First-principles data

single O atom inserted into amorphous Ta36Si14N50, in one cell, at the highest saddle of the easiest endless path, with nearby atoms Si 1.67, Ta 2.02, Ta 2.08 Å away, without zero-point energy; RPBE on rescaled r2SCAN geometries (remark: not checked against measurements; one hop may have a higher saddle; the chain of hops may not join up in DFT; for H in metallic glasses such barriers are mostly above the measured ones; a learned potential made the glass); activation energy of permeation (per atom, from triplet O2 gas): -1.20 eV; activation energy of diffusion: 2.13 eV
chlorine ad-atom on a free-standing MoSi2N4 sheet one layer thick; rev-vdW-DF2 (remark: not checked against measurements); binding energy of the free neutral atom to the sheet (positive if bound): 1.58 eV
dissociation of MnI3 into MnI2 and I in the gas phase; B2GP-PLYP-D3(BJ)//ωB97X-D3(BJ) (remark: not checked against measurements); bond dissociation energy at 0 K: 0.81 eV
the aqueous cleavage of the Si-N bond of Si(OH)3-NHSi(CH3)3 (a cluster model of SiCN) by water, 3 further explicit waters, in pure water, associative path; r2SCAN-D4/SMD//B3LYP-D4 (remark: this method missed its lab check; the change with temperature is unreliable; ωB97M-V's Si-N barriers are far below those from measured etch rates); log10 of the Eyring rate per bond in s⁻¹ (80 °C, in pure water): 1.2; log10 of the Eyring rate per bond in s⁻¹ (160 °C, in pure water): 1.5
rhombohedral SnP3 [R-3m, no. 166]; r²SCAN; lattice constant a (hexagonal axes): 7.401 Å; lattice constant c (hexagonal axes): 10.770 Å
2D In2Se3 (monolayer, structure type α-In2Se3), relaxed from a polar start, fourfold metal below and sixfold above; HSE06 on r2SCAN+rVV10 geometries (remark: not checked against measurements; another form is lower than the polar one); valence band maximum relative to the vacuum above (at 0.30 of the way from Γ to M): -6.961 eV; conduction band minimum relative to the vacuum above (at Γ): -5.401 eV
gas-phase ion-pair dissociation e⁻ + HNSi → NH⁻ + Si⁺ + e⁻, parent molecule: iminosilylene; r2SCAN-D4//ωB97X-D3(BJ) (remark: not checked against measurements); thermochemical threshold energy at 0 K: 14.30 eV
Rh [Fm-3m], under a constant hydrostatic tension of 2 GPa, in tension along [111], other stresses relaxed, stress and strain counted from the hydrostatic state; r²SCAN (remark: run without spin, though a magnetic state lies lower at the highest stress; past the first instability in r2SCAN); distance between the Rh-Rh neighbours that the load stretches most (at 25% tensile strain): 3.134 Å